- PbBrCl in R-3m: r2SCAN shifted to the HSE06 gap with spin–orbit coupling refractive index at 589 nm (across c) 2.33, refractive index at 589 nm (along c) 2.19
- V₆MoFe in Cmmm, orthorhombic: r2SCAN meta-GGA unscreened plasma energy of free electrons 5.41 eV, least unscreened plasma energy over polarisations 4.95 eV, lowest plasmon 10.76 eV, plasmonic quality −ε1/ε2 at 633 nm 0.15, sunlight absorbed by an opaque piece 34 %, daylight through a 10 nm film 17 %